DFT results

r2SCAN gives B2 ruthenium aluminide a degree of current spin polarization (negative when minority-spin dominated) of 0.00 %, a minimum plasma frequency over all directions of 8.03 eV, a plasma frequency maximized over polarization directions of 8.03 eV, a ρλ of 5.6 10⁻¹⁶ Ω m², a best-axis ρλ product of 5.6 10⁻¹⁶ Ω m² and a worst-axis ρλ product of 5.6 10⁻¹⁶ Ω m².

r2SCAN gives 1T-titanium diselenide (#164) a degree of current spin polarization (negative when minority-spin dominated) of 0.00 %, a minimum plasma frequency over all directions of 0.89 eV, a plasma frequency maximized over polarization directions of 2.31 eV, a ρλ of 55.6 10⁻¹⁶ Ω m², a best-axis ρλ product of 41.7 10⁻¹⁶ Ω m² and a worst-axis ρλ product of 166.5 10⁻¹⁶ Ω m².